Computed values

A (010)-oriented surface of Nb<sub>2</sub>BaN<sub>4</sub> (Cc, no. 9) (outermost layer N, subsurface Nb) was studied in r²SCAN, where its E<sub>CBM</sub> − E<sub>SS</sub> (lowest unoccupied surface state) equals 0.51 eV and its direction-averaged surface stress (tensile positive) equals 0.2 N/m.